PbSiAs$_{2}$ (No. 160)
functional: DFT (LDA)
V/N: 27.7 Å³/atom

HgRu$_{3}$C (No. 221)
functional: DFT-PBE
V/N: 13.8 Å³/atom

ordered Ga$_{0.5}$Al$_{0.5}$N (No. 156), +1% [0001] uniaxial strain
functional: DFT-PBEsol
V/N: 11.0 Å³/atom

AlB$_{2}$N$_{3}$ (No. 12), under 1.5 GPa
functional: rev-vdW-DF2
V/N: 9.9 Å³/atom